First-principles data

clean c-TaN(100) with a distorted structure, Cl atom (bonded to Si, and to Ta of the surface; one of 2 alike) of intact adsorbed SiH2Cl2, 0.65 nm⁻² coverage; RPBE ΔSCF on r2SCAN+rVV10 geometries (remark: its lab check passed, but had no case like this; the thin slab distorts; the surface is metastable, as it has a lower form; the slab is probably too thin, so it may be 0.4 eV off; at best metastable, as a reacted form is lower); E$_B$(Cl 2p3/2) (E$_F$ = 0, calibrated to one experimental line) 199.82 eV